PdP₆H₁₂O₄ in C2/m by r2SCAN+rVV10 => volumetric mass density 2.067 g/cm³, mean nearest-neighbour distance 1.466 Å, lattice constant a 12.09 Å, length of lattice vector c 7.034 Å, conventional unit cell angle β 116.9 °, average distance from the P site to its first coordination shell 1.428 Å
TlInAsI in Fmmm by LDA => mean atomic volume 29.3 Å^3/atom